Calculated properties

Co2FeNi3 (space group P21/m); r²SCAN; density of states at the Fermi level 0.88 per eV per atom
SrMg5Ir2 (space group Immm); r²SCAN; density of states at the Fermi level 0.35 per eV per atom
EuPtSb (space group Pnma); r²SCAN; density of states at the Fermi level 0.76 per eV per atom
In9Y3Zn2 (space group Immm); r²SCAN; density of states at the Fermi level 0.29 per eV per atom
IrMn2O6 (space group Pnnm); r2SCAN+U; density of states at the Fermi level 0.042 per eV per atom
N3OSc4 (space group Pm-3m); r²SCAN; density of states at the Fermi level 0.16 per eV per atom
NbO6Sr2Ta (space group Fm-3m); r²SCAN; density of states at the Fermi level 0.24 per eV per atom
Pt2Si3 (space group Pnma); r²SCAN; density of states at the Fermi level 0.19 per eV per atom
alpha-O2Pb (space group Pbcn); r²SCAN; density of states at the Fermi level 0.024 per eV per atom
MnPd14Au (space group P4/mmm); r²SCAN; density of states at the Fermi level 1.11 per eV per atom
NdP2Ru2 (space group I4/mmm); r²SCAN; density of states at the Fermi level 0.38 per eV per atom
Ca2Ge3Pt4Sn (space group P-4m2); r²SCAN; density of states at the Fermi level 0.42 per eV per atom
GaIr2Mg8 (space group C2/m); r²SCAN; density of states at the Fermi level 0.29 per eV per atom
Ba2Fe4O11Sr2 (space group Cmmm); r2SCAN+U; density of states at the Fermi level 0.093 per eV per atom
BRh3 (space group Imm2); r²SCAN; density of states at the Fermi level 1.08 per eV per atom
In2Mg8Rh (space group Immm); r²SCAN; density of states at the Fermi level 0.29 per eV per atom
Cu6F11O (space group P1); r²SCAN; density of states at the Fermi level 0.060 per eV per atom
Mg4Ni5Sb4 (space group R3m); r²SCAN; density of states at the Fermi level 0.45 per eV per atom
Al4NbTi5 (space group P4/mmm); r²SCAN; density of states at the Fermi level 0.61 per eV per atom
Ba7PdAg4 (space group Cm); r²SCAN; density of states at the Fermi level 0.70 per eV per atom
Ge4Pd2Y3 (space group C2/m); r²SCAN; density of states at the Fermi level 0.44 per eV per atom
Cu4ScZn8 (space group I4/mmm); r²SCAN; density of states at the Fermi level 0.40 per eV per atom
LaSe5Th4 (space group C2/m); r2SCAN+rVV10; density of states at the Fermi level 0.65 per eV per atom
Ba2Sc2Mg15 (space group R-3m); r²SCAN; density of states at the Fermi level 0.63 per eV per atom
AgBr2F4Pt (space group C2/m); r²SCAN; density of states at the Fermi level 0.37 per eV per atom
Ir5Ni4Ta4 (space group I4/m); r²SCAN; density of states at the Fermi level 0.48 per eV per atom
OSSc3 (space group Cmcm); r²SCAN; density of states at the Fermi level 0.42 per eV per atom
AuGa3La4 (space group Pmm2); r²SCAN; density of states at the Fermi level 0.81 per eV per atom
CoIn8Sc2 (space group P4/mmm); r²SCAN; density of states at the Fermi level 0.39 per eV per atom
Mg9Ni4Y11 (space group Cmmm); r²SCAN; density of states at the Fermi level 0.92 per eV per atom
B19 PtV (space group Pmma); r²SCAN; density of states at the Fermi level 0.48 per eV per atom
As2Ti (space group I4/mcm); r²SCAN; density of states at the Fermi level 0.21 per eV per atom